Simulation summary

Crystal & Symmetry & System & Method & Remark & Result \\
\hline
monoclinic hafnia & P2$_1$/c & lanthanum on the hafnium site next to the oxygen vacancy, charge 0, spin 1/2, on the O site with 3 Hf at a mean 2.08 Å, about C1 symmetry, nucleus: Hf with 6 O at 2.01 to 2.24 Å, 3.57 Å from the atom with the most spin & r2SCAN on HSE06 geometries & - & integrated spin magnetization in the atom's Voronoi volume 0.229 electrons \\
water-induced Si–O bond scission in aqueous SiF$_3$-OSi(OH)$_2$F (a molecular model of SiO$_2$) & - & 3 further explicit waters, in pure water, associative path & ωB97M-V/SMD//B3LYP-D4 & this method missed its lab check; the change with temperature is unreliable & effective activation Gibbs energy at 80 °C (maximum rise above the lowest preceding minimum, reactants included) 30.7 kJ mol⁻¹; log₁₀(k$_{TST}$/s⁻¹) per bond (pure H₂O, 80 °C) 8.3; effective activation Gibbs energy at 160 °C (maximum rise above the lowest preceding minimum, reactants included) 45.6 kJ mol⁻¹; log₁₀(k$_{TST}$/s⁻¹) per bond (pure H₂O, 160 °C) 7.5 \\
CuAl2 & I4/mcm & interstitial B, most stable site, B next to 5 Al and 2 Cu, B taken from B2H6 with release of H2 & r2SCAN meta-GGA & not checked against measurements & energy of solution ΔE$_{sol}$ (ZPE not included) 1.23 eV; solution energy E$_{sol}$ including zero-point energy 0.89 eV \\
gas-phase dissociation As(SiMe3)Cl2⁻ → AsCl2 + SiMe3⁻ & - & - & ωB97M-V//ωB97X-D3(BJ) & not checked against measurements & energy change on dissociation at 0 K 3.51 eV \\
a-Ta$_2$O$_5$ (4.7 OH/nm²) & - & reaction Hf(NMe2)4 → Hf(NMe2)3* + NMe2* (Hf(NMe2)4 = tetrakis(dimethylamido)hafnium), 1.27 nm² cell, gas at 10 Pa & transition-state theory on ωB97M-V//r2SCAN+rVV10 & r2SCAN+rVV10 missed its lab check on sticking probabilities; crowded by its periodic images; one patch of a glass that a learned potential made; the slab has a lower form; with estimated vibrations & log10 k$_{fwd}$ (k$_{fwd}$ in s⁻¹, adsorbed reactant) at 250 °C 7.6 \\
gas-phase reaction BHI2 → BI2 + H & - & - & PBE0-D3(BJ) & - & B-H internuclear distance to the outgoing ligand in the undissociated reactant 1.185 angstrom; total Wiberg-Mayer bond index to the leaving ligand 0.96; relaxed force constant of the bond that breaks 395 N/m; sum of Bader atomic charges over the leaving ligand in the reactant -0.60 e; D$_e$ to unrelaxed fragments 428 kJ mol⁻¹ \\
Ni2Si & Pnma & (010) top surface, current in that plane and perpendicular to [100], single crystal with fully diffuse surfaces & r2SCAN + a Boltzmann size-effect model & not checked against measurements; its bulk resistivity comes from a calculation that missed its lab check & square-wire resistivity at 295 K and 5 nm linewidth 44.1 uOhm cm; square-wire resistivity at 295 K and 10 nm linewidth 31.9 uOhm cm; square-wire resistivity at 295 K and 20 nm linewidth 25.8 uOhm cm \\
La$_7$Ir$_3$ & P6$_3$mc & r2SCAN structure & PBEsol + Boltzmann transport with a constant relaxation time & the same calculation in r2SCAN missed its lab check on Hall coefficients for a constant mean free path & normal Hall coefficient at 295 K (low field along a, negative for n-type conduction) 7.46 ×10⁻¹⁰ m³/C; ordinary Hall coefficient R$_0$ in the low-field limit (T = 295 K, H ∥ c, negative for electrons) 7.07 ×10⁻¹⁰ m³/C; ordinary Hall coefficient R$_0$ in the weak-field limit at 295 K, averaged over directions (negative for electron-like carriers) 7.33 ×10⁻¹⁰ m³/C \\
bare NiAl(110) & - & reaction RuCp2 → C10H9Ru* + H* (by C-H scission; RuCp2 = bis(cyclopentadienyl)ruthenium), 0.92 nm² cell & rev-vdW-DF2//r2SCAN+rVV10 & r2SCAN+rVV10 missed its lab check on barriers & activation energy from the adsorbed state 0.89 eV; energy of the transition state with respect to the separated reactants 0.30 eV \\
α-Al$_2$O$_3$(0001) (initially bare) after replacement of 5.1 O/nm² with 2 Br per O & - & 1.37 nm² cell & rev-vdW-DF2//r2SCAN+rVV10 & a rebuilt layer, which a real surface needn't reach & E$_{vac}$(modified) − E$_{vac}$(unmodified), each relative to the potential deep in the slab 2.98 eV \\
quartz (silicon dioxide) & P3$_2$21 & tin on the silicon site next to an interstitial hydrogen atom, charge 0, spin 1/2, about C1 symmetry, nucleus: Si with 4 O at 1.59 to 1.62 Å, 3.3 Å from the atom with the most spin & PBEsol on HSE06 geometries & - & integrated spin magnetization in the atom's Voronoi volume 0.006 electrons \\
polar Pca2₁ Hf$_{0.5}$Zr$_{0.5}$O$_2$ with cation-site fractions of 12.5% La and 12.5% Ta & - & stress-free, one quasi-random Hf12Zr12La4Ta4O64 cell, uniform polarization reversal through the tetragonal structure & HSE06 on r2SCAN+rVV10 geometries & the polar phase is strongly distorted & calculated energy gap (at the transition state) 5.35 eV \\
CH$_2$CHCCH(ads) → CH$_2$CHCC(ads) + H(ads) on the Mo(321) surface & - & - & optB88-vdW//rev-vdW-DF2 & the same calculation in rev-vdW-DF2 missed its lab check & forward barrier E$_a$,fwd, referenced to the adsorbed reactant 0.94 eV; transition-state energy relative to the gas-phase reactant -3.81 eV \\
amorphous indium gallium zinc oxide with an atomic ratio of In:Ga:Zn = 1:1:2 & - & O atom (bonded to 2 In and 2 Zn; 3.92 Å from the defect) at an O vacancy holding one H (charge -1; as H on metal; the missing O was bonded to 2 Ga and 1 Zn; nearest metals In at 1.8 Å, Zn at 2.1 Å, Ga at 2.7 Å, In at 3.0 Å and Ga at 3.1 Å) & HSE06 on r2SCAN geometries & such values missed their lab check; a learned potential made the glass; it may ionize in a larger cell; metals trap two of the electrons, and in HSE06 such forms are almost never as stable as charge +1 & nuclear quadrupole coupling constant C_Q of ¹⁷O 1.04 MHz \\
monoclinic zirconium dioxide & P2$_1$/c & interstitial carbon atom, charge +3, spin 1/2, about C1 symmetry, nucleus: O with 1 C at 1.35 Å and 3 Zr at 2.25 to 2.43 Å, 1.35 Å from the atom with the most spin & DD-PBE0 on HSE06 geometries & this charge is never the stable one & ¹⁷O A$_{iso}$ -25.2 MHz; ¹⁷O dipolar hyperfine coupling T (A∥ = a$_{iso}$ + 2T) -16.9 MHz; C$_Q$(¹⁷O) -7.70 MHz; integrated spin magnetization in the atom's Voronoi volume 0.094 electrons \\
In4PbBi3 & I4/mcm & r2SCAN structure & r2SCAN meta-GGA & without dispersion, so weakly bound layers or chains may lie too far apart & ρ₀λ product along a (constant mean free path approximation) 17.9 ×10⁻¹⁶ Ω m²; ρλ along the c axis at constant λ 55.0 ×10⁻¹⁶ Ω m²; resistivity-mean free path product ρλ in the constant-λ approximation (from the orientationally averaged conductivity) 23.1 ×10⁻¹⁶ Ω m² \\